DFT results

Calculations on the CH₃CHCH₂–MoSi₂(110) adsorption system (tetragonal substrate, molybdenum/silicon surface termination) with r2SCAN+rVV10//rev-vdW-DF2 (remark: the same calculation in rev-vdW-DF2 missed its lab check on binding energies) yield a harmonic-oscillator adsorption free energy at 10 Pa, 200 °C of -0.07 eV, a harmonic-oscillator adsorption free energy at 10 Pa, 300 °C of 0.22 eV and a harmonic-oscillator adsorption free energy at 10 Pa, 400 °C of 0.50 eV.
With r2SCAN+rVV10//rev-vdW-DF2, we obtain for WO₂Cl₂ on tetragonal WSi₂(112) with Si termination (remark: the same calculation in rev-vdW-DF2 missed its lab check on binding energies) a harmonic-oscillator adsorption free energy at 10 Pa, 200 °C of -1.89 eV, a harmonic-oscillator adsorption free energy at 10 Pa, 300 °C of -1.60 eV and a harmonic-oscillator adsorption free energy at 10 Pa, 400 °C of -1.32 eV.
With rev-vdW-DF2, we obtain for TiCpCl3 adsorbed on Si-terminated C49-TiSi2(021) (axes a < c < b) (remark: this method missed its lab check on binding energies) a harmonic-oscillator adsorption free energy at 10 Pa, 200 °C of 0.83 eV, a harmonic-oscillator adsorption free energy at 10 Pa, 300 °C of 1.09 eV and a harmonic-oscillator adsorption free energy at 10 Pa, 400 °C of 1.35 eV.
Calculations on CpH adsorbed on Si-terminated CoSi2(111) with r2SCAN+rVV10//rev-vdW-DF2 (remark: the same calculation in rev-vdW-DF2 missed its lab check on binding energies) yield a harmonic-oscillator adsorption free energy at 10 Pa, 200 °C of 0.04 eV, a harmonic-oscillator adsorption free energy at 10 Pa, 300 °C of 0.34 eV and a harmonic-oscillator adsorption free energy at 10 Pa, 400 °C of 0.63 eV.
Calculations on Ni(EtCp)2 adsorbed on Ni(111) with rev-vdW-DF2 (remark: this method missed its lab check on binding energies) yield a harmonic-oscillator adsorption free energy at 10 Pa, 200 °C of -0.55 eV, a harmonic-oscillator adsorption free energy at 10 Pa, 300 °C of -0.24 eV and a harmonic-oscillator adsorption free energy at 10 Pa, 400 °C of 0.06 eV.
With optB88-vdW//rev-vdW-DF2, we obtain for C2H6 adsorbed on Mo/N-terminated β-Mo2N(001) (remark: the same calculation in rev-vdW-DF2 missed its lab check on binding energies) a harmonic-oscillator adsorption free energy at 10 Pa, 200 °C of 0.64 eV, a harmonic-oscillator adsorption free energy at 10 Pa, 300 °C of 0.85 eV and a harmonic-oscillator adsorption free energy at 10 Pa, 400 °C of 1.05 eV.
Calculations on CH3I adsorbed on W(110) with RPBE//rev-vdW-DF2 (remark: the same calculation in rev-vdW-DF2 missed its lab check on binding energies) yield a harmonic-oscillator adsorption free energy at 10 Pa, 200 °C of 0.60 eV, a harmonic-oscillator adsorption free energy at 10 Pa, 300 °C of 0.82 eV and a harmonic-oscillator adsorption free energy at 10 Pa, 400 °C of 1.04 eV.
With RPBE//rev-vdW-DF2, we obtain for the AlCl/Rh(211) adsorption system (remark: the same calculation in rev-vdW-DF2 missed its lab check on binding energies) a harmonic-oscillator adsorption free energy at 10 Pa, 200 °C of -2.32 eV, a harmonic-oscillator adsorption free energy at 10 Pa, 300 °C of -2.08 eV and a harmonic-oscillator adsorption free energy at 10 Pa, 400 °C of -1.85 eV.
With rev-vdW-DF2, we obtain for the Zn(C₂H₅)(acac)/Mo(110) adsorption system (acac: acetylacetonate) (remark: this method missed its lab check on binding energies; some starts fell apart, so it may be short-lived) a harmonic-oscillator adsorption free energy at 10 Pa, 200 °C of -2.05 eV, a harmonic-oscillator adsorption free energy at 10 Pa, 300 °C of -1.73 eV and a harmonic-oscillator adsorption free energy at 10 Pa, 400 °C of -1.41 eV.
Calculations on the CH₃C(NH)NH₂/Co(0001) adsorption system with r2SCAN+rVV10//rev-vdW-DF2 (remark: the same calculation in rev-vdW-DF2 missed its lab check on binding energies) yield a harmonic-oscillator adsorption free energy at 10 Pa, 200 °C of -0.20 eV, a harmonic-oscillator adsorption free energy at 10 Pa, 300 °C of 0.10 eV and a harmonic-oscillator adsorption free energy at 10 Pa, 400 °C of 0.39 eV.
With optB88-vdW//rev-vdW-DF2, we obtain for Hacac adsorbed on Ir(211) (Hacac: acetylacetone (enol)) (remark: the same calculation in rev-vdW-DF2 missed its lab check on binding energies) a harmonic-oscillator adsorption free energy at 10 Pa, 200 °C of -0.79 eV, a harmonic-oscillator adsorption free energy at 10 Pa, 300 °C of -0.49 eV and a harmonic-oscillator adsorption free energy at 10 Pa, 400 °C of -0.20 eV.
Calculations on Al(C₂H₅)Br₂ adsorbed on an aluminum-terminated γ-TiAl(110) slab with optB88-vdW//rev-vdW-DF2 (remark: the same calculation in rev-vdW-DF2 missed its lab check on binding energies) yield a harmonic-oscillator adsorption free energy at 10 Pa, 200 °C of -0.50 eV, a harmonic-oscillator adsorption free energy at 10 Pa, 300 °C of -0.22 eV and a harmonic-oscillator adsorption free energy at 10 Pa, 400 °C of 0.05 eV.
Calculations on Al(N(CH3)2)(C2H5)2 adsorbed on Al/Sc-terminated Al3Sc(111) with r2SCAN+rVV10//rev-vdW-DF2 (remark: the same calculation in rev-vdW-DF2 missed its lab check on binding energies) yield a harmonic-oscillator adsorption free energy at 10 Pa, 200 °C of -0.43 eV, a harmonic-oscillator adsorption free energy at 10 Pa, 300 °C of -0.11 eV and a harmonic-oscillator adsorption free energy at 10 Pa, 400 °C of 0.20 eV.
With optB88-vdW//rev-vdW-DF2, we obtain for CpH adsorbed on Si-terminated NbSi2(10-12) (remark: the same calculation in rev-vdW-DF2 missed its lab check on binding energies) a harmonic-oscillator adsorption free energy at 10 Pa, 200 °C of 0.07 eV, a harmonic-oscillator adsorption free energy at 10 Pa, 300 °C of 0.35 eV and a harmonic-oscillator adsorption free energy at 10 Pa, 400 °C of 0.64 eV.
Calculations on CO adsorbed on Al-terminated Al3Ti(110) with RPBE//rev-vdW-DF2 (remark: the same calculation in rev-vdW-DF2 missed its lab check on binding energies) yield a harmonic-oscillator adsorption free energy at 10 Pa, 200 °C of 0.34 eV, a harmonic-oscillator adsorption free energy at 10 Pa, 300 °C of 0.56 eV and a harmonic-oscillator adsorption free energy at 10 Pa, 400 °C of 0.79 eV.
With rev-vdW-DF2, we obtain for Ni(Me-amd)2 adsorbed on Si-terminated NiSi2(111) (Me-amd: N,N'-dimethylacetamidinate) (remark: this method missed its lab check on binding energies) a harmonic-oscillator adsorption free energy at 10 Pa, 200 °C of -2.22 eV, a harmonic-oscillator adsorption free energy at 10 Pa, 300 °C of -1.87 eV and a harmonic-oscillator adsorption free energy at 10 Pa, 400 °C of -1.52 eV.
With r2SCAN+rVV10//rev-vdW-DF2, we obtain for Al(N(CH₃)₂)2(Me-AMD) adsorbed on the Al/Ir-terminated IrAl(110) surface (Me-amd: N,N'-dimethylacetamidinate) (remark: the same calculation in rev-vdW-DF2 missed its lab check on binding energies) a harmonic-oscillator adsorption free energy at 10 Pa, 200 °C of -1.16 eV, a harmonic-oscillator adsorption free energy at 10 Pa, 300 °C of -0.77 eV and a harmonic-oscillator adsorption free energy at 10 Pa, 400 °C of -0.37 eV.
Calculations on SiF4 adsorbed on Si-terminated Mo3Si(110) with optB88-vdW//rev-vdW-DF2 (remark: the same calculation in rev-vdW-DF2 missed its lab check on binding energies) yield a harmonic-oscillator adsorption free energy at 10 Pa, 200 °C of 0.78 eV, a harmonic-oscillator adsorption free energy at 10 Pa, 300 °C of 0.99 eV and a harmonic-oscillator adsorption free energy at 10 Pa, 400 °C of 1.20 eV.
With rev-vdW-DF2, we obtain for NH3 adsorbed on Cu(111) (remark: this method missed its lab check on binding energies) a harmonic-oscillator adsorption free energy at 10 Pa, 200 °C of 0.41 eV, a harmonic-oscillator adsorption free energy at 10 Pa, 300 °C of 0.62 eV and a harmonic-oscillator adsorption free energy at 10 Pa, 400 °C of 0.83 eV.
With optB88-vdW//rev-vdW-DF2, we obtain for Ru(PhEt)(chd) adsorbed on Ru(10-11) (PhEt: ethylbenzene, chd: 1,3-cyclohexadiene) (remark: the same calculation in rev-vdW-DF2 missed its lab check on binding energies) a harmonic-oscillator adsorption free energy at 10 Pa, 200 °C of -0.73 eV, a harmonic-oscillator adsorption free energy at 10 Pa, 300 °C of -0.43 eV and a harmonic-oscillator adsorption free energy at 10 Pa, 400 °C of -0.14 eV.
With r2SCAN+rVV10//rev-vdW-DF2, we obtain for CHCCHCCF2 adsorbed on Al-terminated θ-CuAl2(001) (remark: the same calculation in rev-vdW-DF2 missed its lab check on binding energies) a harmonic-oscillator adsorption free energy at 10 Pa, 200 °C of -2.61 eV, a harmonic-oscillator adsorption free energy at 10 Pa, 300 °C of -2.29 eV and a harmonic-oscillator adsorption free energy at 10 Pa, 400 °C of -1.97 eV.
With rev-vdW-DF2, we obtain for N₂/ScSi(010) (Sc/Si-terminated, axis convention c < a < b) (remark: this method missed its lab check on binding energies) a harmonic-oscillator adsorption free energy at 10 Pa, 200 °C of 0.38 eV, a harmonic-oscillator adsorption free energy at 10 Pa, 300 °C of 0.61 eV and a harmonic-oscillator adsorption free energy at 10 Pa, 400 °C of 0.84 eV.
Calculations on atomic Cl adsorbate/TiN(100) (mixed N/Ti termination) with r2SCAN+rVV10//rev-vdW-DF2 (remark: the same calculation in rev-vdW-DF2 missed its lab check on binding energies) yield a harmonic-oscillator adsorption free energy at 10 Pa, 200 °C of -3.23 eV, a harmonic-oscillator adsorption free energy at 10 Pa, 300 °C of -3.03 eV and a harmonic-oscillator adsorption free energy at 10 Pa, 400 °C of -2.83 eV.
Calculations on CH₃C(O)CHCCH₂ on the silicon-terminated PtSi(011) surface, Miller index referred to axes b < a < c with rev-vdW-DF2 (remark: this method missed its lab check on binding energies) yield a harmonic-oscillator adsorption free energy at 10 Pa, 200 °C of -1.71 eV, a harmonic-oscillator adsorption free energy at 10 Pa, 300 °C of -1.39 eV and a harmonic-oscillator adsorption free energy at 10 Pa, 400 °C of -1.07 eV.
With optB88-vdW//rev-vdW-DF2, we obtain for SiCl3I adsorbed on Si-terminated IrSi(011) (axes b < a < c) (remark: the same calculation in rev-vdW-DF2 missed its lab check on binding energies) a harmonic-oscillator adsorption free energy at 10 Pa, 200 °C of 0.57 eV, a harmonic-oscillator adsorption free energy at 10 Pa, 300 °C of 0.82 eV and a harmonic-oscillator adsorption free energy at 10 Pa, 400 °C of 1.07 eV.
Calculations on TaI₄(ads) on Al₃Ta(110) with Al termination with RPBE//rev-vdW-DF2 (remark: the same calculation in rev-vdW-DF2 missed its lab check on binding energies) yield a harmonic-oscillator adsorption free energy at 10 Pa, 200 °C of -0.52 eV, a harmonic-oscillator adsorption free energy at 10 Pa, 300 °C of -0.23 eV and a harmonic-oscillator adsorption free energy at 10 Pa, 400 °C of 0.05 eV.
With rev-vdW-DF2, we obtain for SiF2I2 adsorbed on Ru/Si-terminated CsCl-type RuSi(110) (remark: this method missed its lab check on binding energies; an adsorbed state has a lower form, perhaps behind a barrier) a harmonic-oscillator adsorption free energy at 10 Pa, 200 °C of 0.44 eV, a harmonic-oscillator adsorption free energy at 10 Pa, 300 °C of 0.70 eV and a harmonic-oscillator adsorption free energy at 10 Pa, 400 °C of 0.96 eV.
With optB88-vdW//rev-vdW-DF2, we obtain for CH3F adsorbed on Ni/Si-terminated NiSi(010) (axes b < a < c) (remark: the same calculation in rev-vdW-DF2 missed its lab check on binding energies) a harmonic-oscillator adsorption free energy at 10 Pa, 200 °C of 0.72 eV, a harmonic-oscillator adsorption free energy at 10 Pa, 300 °C of 0.91 eV and a harmonic-oscillator adsorption free energy at 10 Pa, 400 °C of 1.10 eV.
Calculations on SiH2Cl2 adsorbed on Si-terminated Mo5Si3(110) with optB88-vdW//rev-vdW-DF2 (remark: the same calculation in rev-vdW-DF2 missed its lab check on binding energies) yield a harmonic-oscillator adsorption free energy at 10 Pa, 200 °C of -0.05 eV, a harmonic-oscillator adsorption free energy at 10 Pa, 300 °C of 0.20 eV and a harmonic-oscillator adsorption free energy at 10 Pa, 400 °C of 0.45 eV.
Calculations on AlH2(N(CH3)2) adsorbed on Al-terminated RuAl(100) with r2SCAN+rVV10//rev-vdW-DF2 (remark: the same calculation in rev-vdW-DF2 missed its lab check on binding energies) yield a harmonic-oscillator adsorption free energy at 10 Pa, 200 °C of -1.53 eV, a harmonic-oscillator adsorption free energy at 10 Pa, 300 °C of -1.25 eV and a harmonic-oscillator adsorption free energy at 10 Pa, 400 °C of -0.96 eV.
With r2SCAN+rVV10//rev-vdW-DF2, we obtain for SiCl2F2 adsorbed on Ni-terminated δ-Ni2Si(100) (axes b < a < c) (remark: the same calculation in rev-vdW-DF2 missed its lab check on binding energies) a harmonic-oscillator adsorption free energy at 10 Pa, 200 °C of 0.30 eV, a harmonic-oscillator adsorption free energy at 10 Pa, 300 °C of 0.55 eV and a harmonic-oscillator adsorption free energy at 10 Pa, 400 °C of 0.80 eV.
Calculations on Co/Si-terminated CoSi(100) with adsorbed CH₃CHCHC(CH₃)O with r2SCAN+rVV10//rev-vdW-DF2 (remark: the same calculation in rev-vdW-DF2 missed its lab check on binding energies; the slab's lower magnetic state isn't used) yield a harmonic-oscillator adsorption free energy at 10 Pa, 200 °C of -0.96 eV, a harmonic-oscillator adsorption free energy at 10 Pa, 300 °C of -0.66 eV and a harmonic-oscillator adsorption free energy at 10 Pa, 400 °C of -0.35 eV.